Computed values

With LDA, we obtain for CdGeP2 [Amm2] (remark: doubtful: it includes the strain energy of another functional's geometry) an energy relative to the ordered I-42d structure of 111.2 meV/atom.